HISS gives O vacancy with added F near the amorphous HfO$_2$/amorphous In$_2$O$_3$ interface (1.3 Å into the amorphous In2O3 from interface 1) (remark: one site in one model; shallow levels aren't counted) a q for E$_{VBM}$ ≤ E$_F$ ≤ E$_{CBM}$ in a-In$_2$O$_3$ of 1 e.